First-principles data

At the DD-PBE0 on HSE06 geometries level, a hydrogen–oxygen defect pair (H$_{i}$–O$_{i}$) in α-Al$_2$O$_3$ (charge 0, spin 1/2, about C1 symmetry, nucleus: Al with 6 O at 1.82 to 2.04 Å, 2.31 Å from the atom with the most spin) (remark: this charge is never the stable one) shows a ²⁷Al nuclear quadrupole coupling constant (NQCC) of 6.62 MHz and a net unpaired spin inside the atomic Voronoi polyhedron of -0.007 electrons. According to r2SCAN on HSE06 geometries, an aluminum vacancy in wurtzite AlN (charge -2, spin 1/2, about Cs symmetry, nucleus: Al with 4 N at 1.86 to 1.90 Å, 1.88 Å from the atom with the most spin) has a ²⁷Al nuclear quadrupole coupling constant (NQCC) of -4.78 MHz and a net unpaired spin inside the atomic Voronoi polyhedron of 0.001 electrons. According to HSE06 hybrid DFT, Al on Hf's site next to interstitial H in monoclinic HfO2 (P21/c) (charge +1, spin 1/2, about C1 symmetry, nucleus: Al with 6 O at 1.87 to 2.18 Å, part of the defect, 2.93 Å from the atom with the most spin) (remark: a lower, rearranged state exists) has a ²⁷Al nuclear quadrupole coupling constant (NQCC) of 6.97 MHz, a η of 0.22, a net unpaired spin inside the atomic Voronoi polyhedron of -0.003 electrons, an integrated p spin density inside the atomic PAW sphere of -0.001 electrons and a d contribution to the site's PAW-sphere spin magnetisation of -0.001 electrons. According to HSE06 hybrid DFT, aluminum on the titanium site in rutile TiO$_2$ (charge 0, spin 1/2, about C1 symmetry, nucleus: Al with 6 O at 1.87 to 1.95 Å, part of the defect, 1.95 Å from the atom with the most spin) has a ²⁷Al nuclear quadrupole coupling constant (NQCC) of -2.64 MHz, a η of 0.56, a net unpaired spin inside the atomic Voronoi polyhedron of -0.006 electrons, a s-projected spin magnetization within the atom's PAW sphere of -0.002 electrons, an integrated p spin density inside the atomic PAW sphere of -0.004 electrons and a d contribution to the site's PAW-sphere spin magnetisation of -0.001 electrons.